Simulation summary

* CaK2Cl4 (space group C2/m, No. 12), +1% biaxial strain in the (010) plane: LDA E_strain 0.522 meV/atom, ⟨σ∥⟩ (tension positive) 0.414 GPa
* barium aluminum tantalate (space group Fm-3m, No. 225): r²SCAN+D3(BJ)-ATM static εr 23.4
* Ca3Sb2S4Te2 (space group R-3m): HSE06 computed VBM–CBM gap 1.55 eV
* B4NPAs2 (space group Pm): rSCAN (remark: doubtful: it includes the strain energy of another functional's geometry) E_f -0.11 eV per atom
* BiHgBaRb (space group F-43m, No. 216): PBEsol E_f -0.59 eV per atom
* In2GaLaO6 (space group R-3, No. 148): PBEsol computed minimum direct band gap 2.599 eV
* PbSrTeO6 (space group P312, No. 149): PBEsol lowest zone-center optical phonon frequency (negative if imaginary) 85.95 cm^-1, direction-averaged optical dielectric constant 3.973, zero-frequency electronic refractive index (directional average) 1.993, double refraction (ne − no) -0.294
* Zr5Zn (space group P-62m): HSE06 lowest zone-center optical phonon frequency (negative if imaginary) 65.39 cm^-1